Calculated properties

Ni3Zn3Ge (R-3m) by GGA-PBEsol => formation energy -0.22 eV/atom
ZrTeHBr (R3m) by SevenNet-0+D3(BJ) (machine-learned potential) => formation energy -1.07 eV/atom
Zr6Ge2Al (P-62m) by PET-OMAD-S (machine-learned potential) => formation energy -0.58 eV/atom
La2Ag4ZnIn3 (Amm2) by HSE (remark: doubtful: this method may have relaxed the cell to another structure than the given one) => formation energy -0.35 eV/atom